Calculated properties

Formula, Symmetry, System, Functional, Remark, Result
a bilayer of α-In2Se3-type Ga2Se3 (fourfold side up) on α-In2Se3-type Ga2Se3 (fourfold side down) sliding from AbBcA BcAaB to AbBcA CaBbC stacking, -, "sites lettered from the bottom, anions in capitals", rev-vdW-DF2, not checked against measurements, lattice constant (fixed at the lone layer's) 3.808 Å
monoclinic HfO2, -, "P_O, charge +1, at a 3-fold site of O, C1 symmetry, atom: the defect's P, with 1 O and 3 Hf as neighbours", r2SCAN, -, "single-atom (Einstein) wavenumber (stiffest axis, with all other atoms held) 485 cm-1; single-atom (Einstein) wavenumber (middle axis, with all other atoms held) 355 cm-1; single-atom (Einstein) wavenumber (softest axis, with all other atoms held) 299 cm-1"
gaseous FeCpH, -, name: (cyclopentadienyl)hydridoiron, ωB97M-V without VV10//ωB97X-D3(BJ), not checked against measurements, mean static electronic polarizability 12.0 Å³
reactant complex for gas-phase abstraction from BCl3 by SiCl3 to give BCl2 and SiCl4, -, spin-1/2 state, PBE0-D3(BJ)//ωB97X-D3(BJ), not checked against measurements, enthalpy at 298 K relative to the separated reactants -28.1 kJ/mol
amorphous 1:3:6 indium-gallium-zinc oxide, -, "O atom (bonded to 2 Ga and 1 Zn; 3.93 Å from the defect) at interstitial H (charge +1; as a hydroxyl; nearest metals Zn at 2.4 Å, Zn at 2.5 Å, Zn at 2.5 Å, Zn at 2.6 Å and Ga at 2.8 Å)", r2SCAN, such values missed their lab check; a learned potential made the glass, quadrupole coupling C_Q of ¹⁷O 5.53 MHz; field-gradient asymmetry η 0.38
[MoOF5(OH)]³⁻(aq), -, "pentagonal bipyramidal, doublet", ωB97M-V/SMD//B3LYP-D4 with no outer waters, -, intrinsic atomic orbital charge on Mo 1.93 e; mean intrinsic atomic orbital charge per F ligand -0.70 e; intrinsic atomic orbital charge on the oxo ligand -0.91 e; intrinsic atomic orbital charge on the hydroxide ligand -0.54 e; intrinsic atomic orbital charge on the most positive H 0.370 e; spin population on Mo 0.81
W45N30O25 in the amorphous state, -, "melt-quenched, static structure", LDA + Kubo-Greenwood on PBEsol geometries, "the same calculation in r2SCAN missed its lab check on glasses; the true value may be far higher, owing to localization; not fully relaxed; a learned potential made the glass", residual resistivity 355 μΩ cm
PdP3, Im-3, r2SCAN lattice parameters and atomic positions, r2SCAN+SOC, -, product ρλ of resistivity and mean free path (constant mean free path) 25.2 ×10⁻¹⁶ Ω m²
"cleavage of chlorine from surface-bound Si₂Cl₆, with SiCl₂SiCl₃ and Cl both staying adsorbed, on Mo₃Si(110) terminated by silicon", -, -, r2SCAN+rVV10//rev-vdW-DF2, not checked against measurements, reaction energy (each species adsorbed separately) -1.23 eV
single Fe atom on freestanding pristine monolayer PtSe2 in the 1T phase, -, at the first-order saddle point of the penetration path, r2SCAN+rVV10, -, distance from the sheet's mid-plane 2.47 Å; Bader charge of Fe 0.72 e; shortest Fe-Se distance 2.34 Å; shortest Fe-Pt distance 2.58 Å; deformation energy of the sheet 0.64 eV
"O-deficient, Sr-doped monoclinic Hf0.5Zr0.5O2 (P21/c), 3.12% of cation sites holding Sr and 1.56% of O sites empty for charge neutrality", -, "polar-phase (001) in-plane lattice, ε∥ = +3%, this phase in its lowest-energy epitaxial orientation, single quasirandom Zr16Hf15SrO63 supercell", r2SCAN+rVV10, -, density 7.651 g/cm³; effective polar phonon frequency 332 cm-1
HF on amorphous Si3N4 (4.3 F and 4.3 NH per nm²), -, "not dissociated, surface concentration 0.86E14 cm-2", ωB97M-V//r2SCAN+rVV10, "not checked against measurements; one small patch, and a learned potential made the glass; the surface is metastable, as it has a lower form", adsorption energy (negative if bound) -0.54 eV
uncovered (110) face of molybdenum, -, "surface Mo atom (bonded to 10 Mo, and to F of the adsorbate; 0.1 Å above the adsorbate-free surface's top heavy atom; one of 5 alike) beside intact adsorbed WF6, at a coverage of 0.89/nm²", r2SCAN+rVV10, "partly dissociated, with a bond stretched by over 18%; at best metastable, as a reacted form is lower", shortest bond length Mo-Mo 2.69 Å; longest bond length Mo-Mo 3.33 Å; bond length Mo-F (to the adsorbate) 2.18 Å
TaSi2, P6222, Mg_Ta, RPBE on r2SCAN geometries, not checked against measurements, solution energy (against bulk Mg and bulk Ta) 2.53 eV
a-Ta2O5 with a surface OH coverage of 4.7 per nm², -, "MoO2Cl2 adsorbed on a full inhibitor layer of acetic acid (bound by AcOH + OH* → C2H3O2* + H2O; 3.9 per nm²), cell footprint 1.27 nm², gas pressure set to 10 Pa", transition-state theory on HSE06-D3(BJ)//r2SCAN+rVV10, not checked against measurements; one patch of a glass that a learned potential made; the slab has a lower form; with estimated vibrations, "log10 of the equilibrium fractional coverage by the intact molecule, ignoring reactions (400 °C) -4.2"
"SiH3(NMe2) adsorbed on hydroxylated β-Ga2O3(010), with 5.8 terminal OH and 5.8 bridging OH per nm²", -, "not dissociated, surface concentration 0.73E14 cm-2", r2SCAN+rVV10, -, "shortest hydrogen bond (O-H···N, from the surface's H to the acceptor) 1.89 Å; largest change in Si-H bond length on adsorption -0.017 Å; largest change in Si-N bond length on adsorption 0.014 Å; largest change in C-N bond length on adsorption 0.014 Å"